[rev-vdW-DF2] ReSSe in #187: E_form = -0.25 eV per atom
[PBE] tetragonal YNbO4: E_form = -3.21 eV per atom
[WC] Nb4N2O in #187: E_form = -1.13 eV per atom
[PBEsol] Mg5SSe4 in I-4m2: E_form = -1.25 eV per atom